Computed values

cubic Cd3MgO4 in Pm-3m by r2SCAN (remark: doubtful: the cell and its end members may not have kept one structure) → energy of mixing ΔE_mix (reference states: CdO and MgO, both in space group Fm-3m) 106.4 meV/atom